formula; symmetry; case; theory; remark; result
CaCu5-type SrPt5; -; -; r²SCAN; -; "1D u_rms(Sr) at 0 K 0.044 Å; 1D u_rms(Pt) at 0 K 0.030 Å"
antiperovskite Sr3GeO; No. 62; 300 K; r²SCAN+rVV10; -; "phonon thermal conductivity along the a axis 2.0 W m⁻¹ K⁻¹; b-direction phonon thermal conductivity kph 2.0 W m⁻¹ K⁻¹; κL,c 2.0 W m⁻¹ K⁻¹"
ordered Sc0.5Al0.5N; No. 26; mobile holes (h⁺); PBEsol on HSE06 bands; -; "conductivity mass (300 K) 1.4 m0; total density-of-states effective mass at 300 K 1.7 m0; effective density of states (300 K) 5.4 ×10¹⁹ per cm³; calculated Seebeck coefficient S at 300 K and 1 × 10¹⁸ cm⁻³ 530 μV K⁻¹; high-frequency dielectric constant 5.10; static dielectric constant ε0 11.7"
ordered Hf0.5Ti0.5O2; No. 119; mobile holes (h⁺); r²SCAN + SOC; -; "thermopower at 300 K for a doping level of 1e+18 cm⁻³ 677 μV K⁻¹; thermopower at 300 K for a doping level of 1e+19 cm⁻³ 479 μV K⁻¹; thermopower at 300 K for a doping level of 1e+20 cm⁻³ 284 μV K⁻¹; thermopower at 300 K for a doping level of 1e+21 cm⁻³ 114 μV K⁻¹"
ordered Ga0.75Al0.25N; No. 215; -; r²SCAN; signs depend on the cell's orientation; e14 0.40 C/m2
silver manganese tin selenide (Ag2MnSnSe4); No. 31; 300 K; r²SCAN+rVV10; -; "phonon thermal conductivity along the a axis 0.62 W m⁻¹ K⁻¹; b-direction phonon thermal conductivity kph 0.39 W m⁻¹ K⁻¹; κL,c 0.50 W m⁻¹ K⁻¹"
lanthanum iron gallium oxide (La2FeGaO6); No. 14; -; r²SCAN+U; -; "mean La on-site force constant 180 N/m; mean Fe on-site force constant 252 N/m; mean Ga on-site force constant 265 N/m; mean O on-site force constant 163 N/m"
Sr3Se2S; No. 164; -; r²SCAN+rVV10; -; "E_hull 5 meV/atom; cohesive energy Ec 4.80 eV/atom; mass density 4.28 g/cm^3"
SrCaMgSi2O7; No. 4; 300 K; r²SCAN; -; "lattice thermal conductivity (kL) 1.4 W m⁻¹ K⁻¹; κ_lat without phonon-isotope scattering 1.4 W m⁻¹ K⁻¹; lattice thermal conductivity including grain-boundary scattering (100 nm grains) 1.3 W m⁻¹ K⁻¹; lattice contribution to the thermal diffusivity 0.64 mm²/s; CV/V 2.17 MJ/(m³ K); anharmonic linewidth/frequency (heat-capacity-weighted, %) 6.6"
strontium titanium tin oxide (Sr2TiSnO6); No. 12; electrons in the conduction band; HSE06 + SOC; -; "maximum power factor divided by relaxation time at 600 K 24 ×10¹⁰ W/(m K² s); maximum power factor divided by relaxation time at 900 K 31 ×10¹⁰ W/(m K² s)"
lithium samarium europium oxide (LiSmEu2O4); No. 62; 600 K; r²SCAN; -; "phonon thermal conductivity along the a axis 1.2 W m⁻¹ K⁻¹; b-direction phonon thermal conductivity kph 2.2 W m⁻¹ K⁻¹; κL,c 1.2 W m⁻¹ K⁻¹"
LaGaOS2; No. 57; mobile holes (h⁺); HSE06 + SOC; -; "thermopower at 600 K for a doping level of 1e+18 cm⁻³ 681 μV K⁻¹; thermopower at 600 K for a doping level of 1e+19 cm⁻³ 483 μV K⁻¹; thermopower at 600 K for a doping level of 1e+20 cm⁻³ 284 μV K⁻¹; thermopower at 600 K for a doping level of 1e+21 cm⁻³ 95 μV K⁻¹"